compound; case; theory; intrinsic atomic orbital charge on Mg [e]; intrinsic atomic orbital charge on the ethylenediaminetetraacetate ligand [e]; intrinsic atomic orbital charge on the water ligand [e]; intrinsic atomic orbital charge on the most positive H [e]
aqueous [Mg(C10H12N2O8)(H2O)]²⁻; "distorted octahedral, singlet, ligand bound by 2 amine N and 3 carboxyl O; ligand, in any protonation state: ethylenediaminetetraacetate"; ωB97M-V/SMD//B3LYP-D4 with no outer waters; 1.63; -3.57; -0.06; 0.418